{"compound": "YBr2Cl", "space_group": "#1", "method": "LDA", "harmonic mean of the directional hole effective masses [m0]": 0.960}
{"compound": "Hf2Ta3VC6", "space_group": "P-3m1", "method": "LDA", "remark": "doubtful: it includes the strain energy of another functional's geometry", "heat of formation [eV atom⁻¹]": -0.76}
{"compound": "CaZnPb2As4", "space_group": "I-4", "method": "GGA-PBEsol", "average volume per atom [Å^3/atom]": 29.7}
{"compound": "BaAgGa3", "space_group": "I4mm", "system": "+1.6% biaxial strain in the (001) plane", "method": "r²SCAN", "strain component in the direction normal to (001) [%]": -1.454}